First-principles data

Cu3Au3Nb2Se8 in P-43m | DFT (r2SCAN) | net moment 0.00 μB per atom
BaYAlTiO6 in Pc | DD-RSH-CAM with spin-orbit coupling | calculated band gap 4.44 eV
layered hexagonal MgMoN2 | BSE on r2SCAN | linear dichroism of the N K edge 3.56 Mb | depth of the N K edge's first peak under the conduction band by the Bethe-Salpeter equation 0.1 eV
AgPb2Zn2GaW2O12 in Ibca | r2SCAN+U | density 8.09 g/cm³ | energy above competing phases 73 meV/atom